According to B2GP-PLYP-D3(BJ)//ωB97X-D3(BJ), the gas-phase dissociative ionization e⁻ + IrCp(CO)(PH3) → IrCp(CO)⁺ + PH3 + 2 e⁻ (remark: not checked against measurements) has a thermochemical threshold energy at 0 K of 9.73 eV.

According to DD-PBE0 on HSE06 geometries, Au$_{Si}$ in silicon (charge +1, spin 1, about Cs symmetry, nucleus: Si with 4 Si at 2.35 to 2.36 Å, 5.95 Å from the atom with the most spin, mean of 2 alike) (remark: the ground state is unsure) has a net spin on the atom (in its Voronoi cell) of 0.029 electrons.

According to HSE06-D3(BJ)//r2SCAN+rVV10, tetrakis(tert-butoxo)hafnium adsorbed on OH-terminated a-MoO$_{3}$ (4.1 OH/nm²) as a model for molybdenum native oxide (cell footprint 1.46 nm²) (remark: not checked against measurements; one patch of a glass that a learned potential made) has a molecular adsorption energy (negative if bound) of -1.04 eV.

At the RPBE//rev-vdW-DF2 level, a (1 0 1)-oriented surface of pentamolybdenum trisilicide [I4/mcm, #140] (outer planes as cut: Mo/MoSi/Mo/Si at depths of 0.0/0.1/0.2/0.5 Å, axes: 9.7 × 9.7 × 4.9 Å) (remark: not checked against measurements) shows a surface energy (at mid-range chemical potentials) of 2.6 J/m².

At the r2SCAN with HSE06 band edges level, As$_{Ta}$ in B-tantalum pentoxide [C2/c, #15] (remark: such peaks were too low in GaN) shows an emission peak if radiative (hole capture at charge -2) of 1.74 eV.

At the RPBE + transition-state theory with r2SCAN vibrations level, intermetallic PdAl [P2$_{1}$3, #198] (off-stoichiometric, +0.2 at.% Pd) (remark: the same calculation in r2SCAN missed its lab check on diffusion in compounds) shows a Arrhenius activation energy at 300 °C of the net-transport (not tracer) diffusivity of whole formula units of 1.72 eV, a log10 of the net-transport (not tracer) diffusivity of whole formula units in cm²/s at 100 °C of -27.7, a log10 of the net-transport (not tracer) diffusivity of whole formula units in cm²/s at 300 °C of -19.6 and a log10 of the net-transport (not tracer) diffusivity of whole formula units in cm²/s at 400 °C of -17.3.

At the r2SCAN level, an additional cobalt atom in the amorphous Si$_{2}$N$_{2}$O matrix (q = -1 e, Fermi level in mid-gap, arithmetic mean over the global-minimum sites of the cells) (remark: not checked against measurements; a learned potential made the glass; the guest binds to a flaw of the glass in some cells; the glass settled further in some cells) shows a solution energy (against bulk Co) of 2.42 eV and a solution energy (against a free Co atom) of -2.20 eV.

According to ωB97X-D3(BJ), an intermediate in the gas-phase exchange of ligands between Pt(CH2CHCH2)2 and AlCl3 to give Pt(CH2CHCH2)Cl and Al(CH2CHCH2)Cl2 (singlet spin state, old bonds retained alongside the new) has a Pt-C distance (bond that the reaction breaks) of 2.20 Å, a Pt-C Mayer bond order (bond that the reaction breaks) of 0.95, a Al-Cl distance (bond that the reaction breaks) of 2.25 Å, a Al-Cl Mayer bond order (bond that the reaction breaks) of 0.76, a Pt-Cl distance (bond that the reaction forms) of 2.41 Å and a Pt-Cl Mayer bond order (bond that the reaction forms) of 0.41.

At the non-spin-polarized r2SCAN+rVV10//rev-vdW-DF2 level, the CH$_{3}$CH$_{2}$CHC* → CH$_{3}$CHCHC* + H* reaction on NiSi(111) (remark: the same calculation in rev-vdW-DF2 missed its lab check; these minima needn't be the lowest) shows a forward barrier from the local minimum just before the transition state of 1.255 eV and a reverse barrier from the local minimum just after the transition state of 0.529 eV.

According to HSE06, N-doped amorphous In-Zn-O (one N_O, In:Zn = 1:3) (site: O, original first shell: 3 Zn at 1.98/2.03/2.04 Å + 1 In at 2.06 Å) (remark: a learned potential made the glass; not checked against measurements, and a related check on crystals missed; one site in one model) has a transition level above valence band (+1/-1) of 1.41 eV.

According to rev-vdW-DF2 with HSE06 band edges, Be on Al's site in AlSb [F-43m] (with the pure elements as reservoirs) (remark: not checked against measurements) has a formation energy with Fermi level in mid gap of 0.41 eV and a most stable charge with Fermi level in mid gap of -1 e.

According to HSE06, Cr on Hf's site in monoclinic HfO2 [P21/c] (charge -1, spin 3/2, about C1 symmetry, nucleus: O with 3 Hf at 2.07 to 2.12 Å, 2.75 Å from the atom with the most spin) has a principal ¹⁷O hyperfine value (smallest in size) of -2.05 MHz, a principal ¹⁷O hyperfine value (middle in size) of -2.12 MHz, a principal ¹⁷O hyperfine value (largest in size) of -5.34 MHz and a core-polarization part of the isotropic ¹⁷O hyperfine coupling of 0.50 MHz.

According to ωB97M-V//ωB97X-D3(BJ), the gas-phase dissociative ionization e⁻ + GaHMe2 → GaMe2 + H⁺ + 2 e⁻ (remark: not checked against measurements) has a thermochemical threshold energy at 0 K of 16.87 eV.

According to r2SCAN, Ru-substituting Al at the [001] symmetric tilt Σ5 (210) grain boundary in CsCl-type RuAl (antisite areal density 1/1.19 nm⁻²) (remark: not checked against measurements; the host has moments that may be an artifact) has a Rice-Wang change in the work of separation per antisite atom (negative if embrittling) (antisite atom at its most stable site on either fracture surface) of -0.65 eV, a change in the work of separation per area (antisite atom at its most stable site on either fracture surface) of -0.09 J/m² and a free-surface segregation energy from a substitutional site in bulk RuAl (negative if bound) (antisite atom at its most stable site on either fracture surface) of -2.25 eV.

At the r2SCAN level, gallium arsenide [F-43m, #216] ([110] compression with full transverse and shear relaxation) (remark: on a k-mesh that may miss the band edges) shows a computed band gap (at 10% compressive strain) of 0.04 eV, a computed band gap (at 12% compressive strain) of 0.00 eV and a computed band gap (at 14% compressive strain) of 0.00 eV.

According to HISS, oxygen vacancy with 2 incorporated hydrogen atoms near the interface of amorphous SiO$_{2}$ on amorphous InGaZnO$_{4}$ (6.4 Å into the a-InGaZnO$_{4}$ from interface 1) (remark: one site in one model; a nearby site is lower; a lower state of another sort isn't counted; a lower structure may be missing; the passivant doesn't stay bonded at the defect; includes a wider rearrangement of the stack; an unsure charge correction; its depth differs with its charge; not checked against measurements) has a passivation reaction energy (negative if exothermic) exchanging atoms with H2 molecules (Fermi level at mid-gap of amorphous InGaZnO4) of -4.41 eV.

According to HSE06 on r2SCAN geometries, a Ga atom (neighbours O at 1.82, 1.83, 1.86 and 1.89 Å; nearest metal Ga at 2.90 Å; 4.24 Å from the defect) at an O vacancy holding one H (charge 0; as H on metal; the missing O was bonded to 2 Ga and 1 Zn; nearest metals Ga at 1.7 Å, Ga at 1.8 Å, Zn at 2.4 Å, Ga at 2.9 Å and Ga at 3.1 Å) in Ga-Zn-O in the amorphous phase (Ga:Zn at. ratio 5:1) (remark: not checked against measurements; a learned potential made the glass; this method's Ga and In couplings were 30 to 70% too small in two measured radicals; the isotropic part lacks core polarization; this form is never the stable one in HSE06) has an isotropic ⁶⁹Ga hyperfine coupling of 20.7 MHz, a principal ⁶⁹Ga hyperfine value (smallest in size) of 18.7 MHz, a principal ⁶⁹Ga hyperfine value (middle in size) of 19.3 MHz and a principal ⁶⁹Ga hyperfine value (largest in size) of 24.0 MHz.

At the r2SCAN level, an In atom (with a share of the trapped electrons; neighbours O at 2.07, 2.17 and 2.32 Å; nearest metal Zn at 2.65 Å; 2.45 Å from the defect) at interstitial H (charge -1; as a hydroxyl; nearest metals In at 2.4 Å, In at 2.5 Å, In at 2.6 Å, In at 2.9 Å and In at 3.1 Å) in amorphous multicomponent oxide with In, Ga and Zn cations in a mole ratio of 10:1:1 (remark: a learned potential made the glass; it may ionize in a larger cell; metals trap two of the electrons, and in HSE06 such forms are almost never as stable as charge +1) shows a gain of s electrons in the atom's sphere (relative to the same atom without the defect) of 0.22.

At the PW6B95-D3(BJ)//ωB97X-D3(BJ) level, the gas-phase reaction of MoCl$_{4}$ with H$_{2}$O giving the oxidative-addition product MoH(OH)Cl$_{4}$ (remark: the same calculation in ωB97M-V missed its lab check on activation energies) shows an activation enthalpy at 298 K (from separated reactants, triplet path) of 273.6 kJ/mol.

According to r2SCAN, Mo$_{i}$ in β-gallium oxide [C2/m, #12] (remark: the spin is unsure; a lower state may be missing) has a local moment on the Mo atom (charge +4, in its PAW sphere) of 1.72 μB, a local moment on the Mo atom (charge +3, in its PAW sphere) of 2.42 μB and a local moment on the Mo atom (charge +2, in its PAW sphere) of 1.73 μB.

At the r2SCAN+rVV10 level, a C atom (bonded to 2 H and 2 C; one of 2 alike) of gaseous 3-hexyne (isolated molecule) shows a bond length C-H of 1.09 Å, a shortest bond length C-C of 1.45 Å and a longest bond length C-C of 1.53 Å.

According to HSE06, Fe$_{Si}$ in 4H-silicon carbide [P6$_{3}$mc, #186] (4H polytype, charge 0, spin 2, on the hexagonal site of Si, about Cs symmetry, nucleus: Si with 4 C at 1.87 to 1.89 Å, 3.1 Å from the atom with the most spin, mean of 4 alike) (remark: the isotropic part lacks core polarization) has a principal ²⁹Si hyperfine value (smallest in size) of -7.26 MHz, a principal ²⁹Si hyperfine value (middle in size) of -7.67 MHz and a principal ²⁹Si hyperfine value (largest in size) of -9.94 MHz.

According to ωB97M-V//ωB97X-D3(BJ), the gas-phase dissociative ionization e⁻ + BH(NEt2) → B(NEt2) + H⁺ + 2 e⁻ (remark: not checked against measurements) has a thermochemical threshold energy at 0 K of 16.30 eV.

At the r2SCAN ΔSCF on r2SCAN+rVV10 geometries level, a surface Co atom (bonded to 9 Co, and to Ru of the adsorbate; 0.1 Å below the adsorbate-free surface's top heavy atom) beside the adsorbed product of the step Ru(dmbd)(CO)3 → Ru(dmbd)(CO)2* + CO* (dmbd = 2,3-dimethylbutadiene) on bare Co(0001) (coverage 1.19 per nm²) (remark: its lab check passed, but had no case like this; its calibration, in a metal, may not carry over; the product may have lower forms; about the mean of a spin-split line) shows a core-level Co 2p3/2 binding energy (from the Fermi level, calibrated to one measured line) of 778.44 eV.

According to r2SCAN+rVV10//rev-vdW-DF2, NO adsorbed on Al/Rh-terminated RhAl(110) (1.01 nm² of surface per periodic cell) (remark: not checked against measurements) has a mean adsorption energy per adsorbate (negative if bound) (1.0 per nm²) of -1.60 eV, a mean adsorption energy per adsorbate (negative if bound) (4.0 per nm²) of -1.61 eV, a mean adsorption energy per adsorbate (negative if bound) (5.9 per nm²) of -1.58 eV, a mean adsorption energy per adsorbate (negative if bound) (7.9 per nm²) of -1.60 eV, a mean adsorption energy per adsorbate (negative if bound) (11.9 per nm²) of -1.39 eV and a mean adsorption energy per adsorbate (negative if bound) (13.8 per nm²) of -1.22 eV.

According to transition-state theory on r2SCAN+rVV10, tetrakis(dimethylamido)hafnium adsorbed on a full inhibitor layer of aniline (bound by aniline + OH* → C6H6N* + H2O; 3.6 per nm²), less one molecule per cell, on OH-terminated wz-CoO(0001), 5.7 bridge-bonded OH per nm², a model for cobalt's native oxide (surface cell area 1.40 nm², p = 10 Pa) (remark: not checked against measurements; with estimated vibrations) has a log10 of the equilibrium fractional coverage by the intact molecule, ignoring reactions (250 °C) of -6.3.

According to r2SCAN ΔSCF on HSE06 geometries, the mean line of the regular O atoms inside the amorphous SiO2 on the channel's upper face in a stack of Al-doped HfO2/SiO2 on Si(001) (remark: one small model of the interface) has a core-level O 1s binding energy (from the valence band maximum of Si, calibrated to one measured line) of 532.21 eV.

According to transition-state theory on r2SCAN+rVV10, the reaction C5H7O2* + H2 → Hacac + H* at a full inhibitor layer of acetylacetone (enol) (bound by Hacac + OH* → C5H7O2* + H2O; 2.8 per nm²) on Cu2O(100) with 5.6 bridging OH per nm² (a model of copper's native oxide) (1.43 nm² cell, gas at 10 Pa) (remark: this method missed its lab check on layers' densities and losses; a higher saddle may lie on the way) has a Arrhenius activation energy of the reaction from the adsorbed state (250 °C) of 0.98 eV, a log10 of the prefactor of the reaction from the adsorbed state in s⁻¹ (250 °C) of 10.1, a log10 of the rate constant of the reaction from the adsorbed state in s⁻¹ (250 °C) of 0.6, a log10 of the reverse rate constant in s⁻¹ (250 °C) of 2.6 and a log10 of the reaction probability per collision (250 °C) of -12.1.

At the HSE06 on r2SCAN geometries level, an O atom (bonded to 3 Zn; 3.75 Å from the defect) at an O vacancy holding one H (charge +1; as H on metal; the missing O was bonded to 1 In, 1 Ga and 2 Zn; nearest metals Ga at 1.9 Å, Zn at 2.0 Å, In at 2.5 Å, Zn at 2.6 Å and Zn at 3.3 Å) in amorphous multicomponent oxide with In, Ga and Zn cations in a mole ratio of 1:1:4 (remark: such values missed their lab check; a learned potential made the glass) shows a quadrupole coupling C_Q of ¹⁷O of -3.77 MHz.

According to ωB97M-V/C-PCM//B3LYP-D4 with no outer waters and a literature proton hydration energy, the aqueous half-reaction [Cu(C3H6NO3)(H2O)4]⁺ + e⁻ ⇌ [Cu(C3H6NO3)(H2O)2] + 2 H2O (ligand, in any protonation state: L-serinate) (remark: the same calculation in ωB97M-V/SMD missed its lab check; a structure keeps a stray imaginary mode) has a standard reduction potential vs SHE of 0.23 V.

At the HSE06 on r2SCAN geometries level, a Zn atom (bonded to 4 O at 1.94 to 2.00 Å) in amorphous In-Ga-Zn oxide (In:Ga:Zn = 3:1:2) (defect-free, quenched sample 4) (remark: such values missed their lab check; a learned potential made the glass) shows a quadrupole coupling C_Q of ⁶⁷Zn of 21.8 MHz.

According to HSE06 on r2SCAN geometries, a Zn atom (bonded to 5 O; 2.64 Å from the defect) at interstitial H (charge +1; as a hydroxyl; nearest metals Zn at 2.3 Å, In at 2.6 Å, In at 2.6 Å, Zn at 2.6 Å and In at 3.0 Å) in amorphous multicomponent oxide with In, Ga and Zn cations in a mole ratio of 4:2:3 (remark: such values missed their lab check; a learned potential made the glass; the structure isn't a minimum in HSE06; includes a lasting rearrangement of the glass) has a quadrupole coupling C_Q of ⁶⁷Zn of 24.1 MHz.